Calculated properties

formula, space group, theory, result
Cr3Ni12Zn, P4/mmm, DFT (r2SCAN), shortest Ni–Ni distance 2.48 Å; distance between the nearest chromium and nickel atoms 2.49 Å; distance between the nearest nickel and zinc atoms 2.49 Å
LiZr3In4, P4/mmm, DFT (r2SCAN), distance between the nearest lithium and indium atoms 2.83 Å; distance between the nearest zirconium and indium atoms 3.11 Å
Hf3TaMn3Fe5, P3m1, DFT (r2SCAN), shortest Fe–Fe distance 2.44 Å; distance between the nearest manganese and iron atoms 2.46 Å; distance between the nearest hafnium and manganese atoms 2.84 Å; distance between the nearest tantalum and iron atoms 2.88 Å; distance between the nearest hafnium and iron atoms 2.91 Å
KPbNiF6, P312, r²SCAN+U, distance between the nearest nickel and fluorine atoms 2.01 Å; distance between the nearest lead and fluorine atoms 2.26 Å; distance between the nearest potassium and fluorine atoms 2.68 Å
Tl2BiAuCl6, P1, r²SCAN+rVV10, distance between the nearest gold and chlorine atoms 2.30 Å; distance between the nearest bismuth and chlorine atoms 2.58 Å; distance between the nearest thallium and chlorine atoms 3.09 Å
BaMg2Sn4, Immm, DFT (r2SCAN), distance between the nearest magnesium and tin atoms 2.91 Å; shortest Sn–Sn distance 2.92 Å; distance between the nearest barium and tin atoms 3.68 Å
PdAu2Bi2, C2/m, DFT (r2SCAN), distance between the nearest palladium and gold atoms 2.78 Å; distance between the nearest palladium and bismuth atoms 2.85 Å
CsMnSe2, C2/c, r²SCAN+rVV10, distance between the nearest manganese and selenium atoms 2.39 Å; distance between the nearest cesium and selenium atoms 3.68 Å